Simulation summary

Within BEEF-vdW, Ga2 Sb1 Zr5 (space group Fmmm, orthorhombic) is found to have a near-Fermi-level density of states (DOS, window half-width ≈ 0.4 eV) of 1.143 states/eV per atom.
Within rVV10, a two-dimensional crystal of H2 I1 La1 (space group R-3m, rhombohedral) (1 layer thick) is found to have a cleavage energy Ecl of 0.31 J/m^2.
Within r2SCAN+SOC, the (10-10) surface plane of Cu3 Ga6 La2 (space group P-62m, hexagonal) (19.7 Å thick film) (remark: doubtful: it includes the strain energy of another functional's geometry) is found to have a surface energy per unit area of 1.23 J/m^2.
Within GGA-PBEsol, the (001) surface plane of anticotunnite Mg2Si (16.0 Å thick film) is found to have a near-Fermi-level density of states (DOS, window half-width ≈ 0.2 eV) of 0.217 states/eV per atom.
Within GGA-PBEsol, a neutral Os vacancy in CsCl-type OsSi (Si-rich limit, 32-atom supercell) is found to have a formation energy of 1.07 eV.
A neutral Ta vacancy (site 5 of 7) in Ta13Nb3 (space group Amm2) (32-atom cell, Nb-rich) was studied in r2SCAN+SOC (remark: doubtful: it includes the strain energy of another functional's geometry), where its formation energy equals 2.94 eV.
Within HSE, the (100) surface plane of Ag2 Cl3 Na1 (space group I4/mmm, tetragonal) (7.8 Å thick film) is found to have a calculated direct gap Eg,dir of 3.180 eV.
Al1 Ni2 Ti2 (space group P4/mbm, tetragonal) was studied in r²SCAN, where its lattice parameter a equals 6.744 angstrom and its cell parameter along the c axis equals 3.031 angstrom.
Within HSE, the (110) surface plane of Ag1 Cs1 Se3 U1 (space group Cmcm, orthorhombic) (4.0 Å thick film) (remark: doubtful: it includes the strain energy of another functional's geometry) is found to have a surface energy per unit area of 0.51 J/m^2.
Within GGA-PBEsol, Cd1 Mg1 Se3 Zn1 (space group P63mc, hexagonal) (remark: without LO-TO splitting) is found to have a highest Γ-point phonon frequency of 317 cm^-1.
Within HSE, the (010) surface plane of Cd3 Se2 Te1 (space group Cc, monoclinic) (11.4 Å thick film) is found to have a calculated energy band gap of 1.93 eV.
Within OFR2, FeCo3Sn4 (space group Im-3m) is found to have a total magnetic moment per atom of 0.41 μB per atom.
Within PET-OMAD-S (machine-learned potential), the (110) surface plane of In1 Mg1 Rh2 (space group Fm-3m, cubic) (4.4 Å thick film) is found to have a surface energy per unit area of 1.59 J/m^2.
The (11-20) surface plane of Co3 Ni2 Pd1 (space group P-6m2, hexagonal) (3.8 Å thick film) was studied in GGA-PBEsol, where its electron work function equals 4.70 eV.
MnP-type NiSi (space group Pnma) was studied in r2SCAN+rVV10 (remark: doubtful: it includes the strain energy of another functional's geometry), where its enthalpy of formation equals -0.49 eV per atom. Measurements on it find a formation enthalpy of -85.772 kJ/mol.
Within GGA-PBEsol, the (110) surface of VSnS4 (space group Imma) (4.9 Å film) is found to have an electron work function of 5.36 eV.